First-principles data

compound	space group	system	theory	remark	result
CaAg2Ge2	I4/mmm, no. 139	neutral Ge-on-Ag antisite defect, periodic cell with 25 atoms	AM05	-	mean density of states in a window of roughly ±0.4 eV centred on EF 0.269 states/eV per atom
YRu2Ga2B	P4/mmm, no. 123	-	r2SCAN+rVV10	-	mean density of states in a window of roughly ±0.4 eV centred on EF 0.335 states/eV per atom
Au5Sn2Sb2(010) surface	C2/m, no. 12	film thickness 6.7 Å	HSE	doubtful: it includes the strain energy of another functional's geometry	surface energy σ 0.38 J m⁻²
Co3Ni3GeSi5	Pmm2, no. 25	-	SCAN+rVV10	doubtful: it includes the strain energy of another functional's geometry	E_f -0.38 eV per atom
La2Pt8NiPd	P-6m2	-	r2SCAN-L	-	E_f -0.74 eV per atom
ordered Hf0.5Ti0.5Ga	P4/mmm, no. 123	substitutional Mo on the Hf site, substituted fraction x = 1/8	HSE	-	mean density of states in a window of roughly ±0.4 eV centred on EF 0.445 states/eV per atom
ordered In0.5Al0.5As0.5Sb0.5	Pmn21, no. 31	neutral In vacancy defect, periodic cell with 32 atoms	GGA-PBEsol	doubtful	total spin magnetic moment of the cell 0.179 μ_B; maximum atom-resolved spin moment 0.047 μ_B
Sc5Al3(110) surface	P4/mmm, no. 123	film thickness 6.6 Å	GGA-PBEsol	-	surface energy σ 1.41 J m⁻²
MoTlOCl4	C2, no. 5	two-dimensional crystal, layer count 2	MS-PBEl	-	conduction band minimum below the vacuum level 5.31 eV
In5GaAs5Sb	Cm, no. 8	neutral As vacancy defect (site 5 of 5), 36-site supercell, all Δμ = 0 relative to the elemental phases	PET-OMAD-S+D3(BJ) (machine-learned potential)	-	formation enthalpy 2.28 eV
Ti5Te4	I4/m	(110) surface, 7.1 Å film	r2SCAN+SOC	-	WF 3.86 eV
Sr2MgPt2Sn3(010) surface	Cm, no. 8	film thickness 6.6 Å	r²SCAN	-	mean NN distance 2.780 Å; film thickness t from the outermost nuclear positions 4.986 Å; shortest interatomic distance 2.608 Å
Fe4PdNi7	P-1, no. 2	neutral Ni vacancy defect (site 1 of 4), periodic cell with 24 atoms	r²SCAN	-	mean outward NN displacement Δr around the defect -0.021 Å; max. displacement of host atoms 0.125 Å
ZrS2Br2	C2/m	sheet, 1 layer	r2SCAN+D3(BJ)	-	E_vac − E_VBM 6.43 eV
DyCu4Al8	C2/m	Zn substituting for Cu, 1 in 8	GGA-PBEsol	-	cell length a 10.17 Å; b 8.758 Å; lattice constant c 5.086 Å; average of the 10 shortest interatomic distances from the doping site 2.634 Å; ΔV_atom/V_atom 1.039 %
BaAsF(010) surface	C2/m, no. 12	film thickness 4.5 Å	HSE	doubtful	calculated direct band gap 0.312 eV
Au4InSn2	Pbam, no. 55	substitutional Ag on the Au site (next to 2 Au, 2 In and 3 Sn), substituted fraction x = 1/16	r²SCAN	-	substitution energy 0.46 eV
InTeS2(11-20) surface	R-3m, no. 166	film thickness 5.7 Å	HSEsol	doubtful: the k-mesh, or the interpolation on it, may be too coarse	mean density of states in a window of roughly ±0.2 eV centred on EF 0.266 states/eV per atom
ordered BiSeCl0.5I0.5	P3m1, no. 156	substitutional Ti on the Bi site (6-fold site), substituted fraction x = 1/8	r2SCAN+D3(BJ)-ATM	-	total spin magnetic moment of the cell 1 μ_B; maximum atom-resolved spin moment 0.899 μ_B
Ag3As2O8	P-1, no. 2	neutral Li at an interstitial site, 26-site supercell, all Δμ = 0 relative to the elemental phases	r2SCAN+SOC	doubtful: it includes the strain energy of another functional's geometry	formation enthalpy -3.88 eV
Mg2MnPd3	P-3m1, no. 164	-	SevenNet-l3i5 (machine-learned potential)	not the ground state	elastic constant C44 15.60 GPa; ν_VRH 0.433; longitudinal sound speed in the polycrystalline material 4.122 km s⁻¹; transverse acoustic velocity vT in polycrystalline form 1.414 km s⁻¹; Debye characteristic temperature from elastic data 190.7 K
La3P2	R-3m, no. 166	-	PET-OMAD-S (machine-learned potential)	-	E_f -1.16 eV per atom
Nb2CN(100) surface	Imm2, no. 44	film thickness 6.0 Å	GGA-PBEsol	-	WF 4.02 eV
Ti3SiO8	P2/m	Bi substituting for Si, 1 in 4	r²SCAN	-	substitution energy 6.13 eV
CuCrO2	Cmcm	neutral O vacancy, 32-atom cell, from the pure elements	r²SCAN	-	formation enthalpy 5.12 eV
ordered In0.25Ga0.125Al0.625N	Cm, no. 8	neutral N vacancy defect (site 6 of 8), periodic cell with 32 atoms	B3LYP	-	calculated widest band gap in the vicinity of the Fermi level 2.247 eV; calculated ε(lowest unoccupied) − ε(highest occupied) 0.000 eV
Ba4Ag2N	-	(010) film, about 12 Å thick (on the ordered crystal's own axes)	GGA-PBEsol	-	WF 2.13 eV
NbMo2Se2Te4	P3m1, no. 156	substitutional I on the Te site (site 3 of 4), substituted fraction x = 1/16	r²SCAN	doubtful: it includes the strain energy of another functional's geometry	substitution energy 0.58 eV
SrHfP2	R3m, no. 160	-	TASK	-	mean density of states in a window of roughly ±0.4 eV centred on EF 0.060 states/eV per atom
CaAu6Ge2	P4/mmm, no. 123	substitutional Pd on the Au site (12-fold site), substituted fraction x = 1/24	r²SCAN	-	mean density of states in a window of roughly ±0.4 eV centred on EF 0.295 states/eV per atom
CuAuO2	P63/mmc, no. 194	substitutional S on the O site, substituted fraction x = 1/16	BEEF-vdW	doubtful: it includes the strain energy of another functional's geometry	substitution energy 1.38 eV
NbCoAl5	P4/mmm	-	GGA-PBEsol	-	mean density of states in a window of roughly ±0.4 eV centred on EF 0.495 states/eV per atom